When the reaction O-H* + WF6 → O-WF5* + HF (first ligand exchange) on hydroxylated monoclinic ZrO2(001), with 7.5 bridging OH per nm² (1.07 nm² cell) is calculated with transition-state theory on rev-vdW-DF2//r²SCAN+rVV10 (remark: r2SCAN+rVV10 missed its lab check on barriers), the log10 of the barrier-crossing rate in s⁻¹ per vacant site from the gas phase at 200 °C and 1 Torr is 2.7, the log10 of the barrier-crossing rate in s⁻¹ per vacant site from the gas phase at 300 °C and 1 Torr is 2.2, the log10 of the barrier-crossing rate in s⁻¹ per vacant site from the gas phase at 400 °C and 1 Torr is 1.9, the common logarithm of the rate coefficient in s⁻¹ for reaction from the adsorbed state at T = 100 °C is 2.0, the common logarithm of the rate coefficient in s⁻¹ for reaction from the adsorbed state at T = 200 °C is 4.2 and the common logarithm of the rate coefficient in s⁻¹ for reaction from the adsorbed state at T = 300 °C is 5.6.

When gaseous PtHCl2F(CO)2 is calculated with ωB97X-D3(BJ), the permanent electric dipole moment (μ) is 4.74 D.

When the selenium–selenium complex (Se_Si–Se_Si) in Si-I (lowest formation energy configuration for each q) is calculated with r2SCAN meta-GGA, the lowest eigenvalue of the elastic dipole tensor in charge state +2, with the Fermi level at the VBM (positive for lattice expansion) is 1.9 eV, the intermediate principal value of the elastic dipole tensor (positive = expansive) for charge state +2, Fermi level at the VBM is 1.9 eV and the P_max(q = +2, E_F = E_VBM), largest eigenvalue of the elastic dipole tensor (positive = expansion) is 18.4 eV.

We ran binary-encounter-Bethe (BEB) theory on G0W0 levels//ωB97X-D3(BJ) on gaseous AlCl2(hmds) (name: (bis(trimethylsilyl)amido)dichloroaluminium) (remark: this method missed its lab check) and found that its maximum total ionisation cross section by electron impact is 37.0 Å².